crystal & case & theory & remark & result \\
\hline
substitutional S replacing one Si atom in the outermost plane of the Si-terminated C49-TiSi$_2$(021) surface & a<c<b cell choice & rev-vdW-DF2 & the real surface would probably be partly covered by its own adatoms & height of S relative to the top atomic plane of the clean surface -0.09 Å; off-centre displacement of the sulfur atom 0.09 Å; nearest S–Si separation 2.32 Å; nearest S–Ti separation 2.61 Å; net Bader charge of S -1.13 e; max. host atom displacement 0.10 Å \\
S substituting for one Si atom in the top layer of Si/Ti-terminated TiSi(210) & axes b < c < a & rev-vdW-DF2 & - & height of S relative to the top atomic plane of the clean surface -0.07 Å; off-centre displacement of the sulfur atom 0.17 Å; nearest S–Ti separation 2.44 Å; nearest S–Si separation 2.63 Å; net Bader charge of S -1.24 e; max. host atom displacement 0.13 Å \\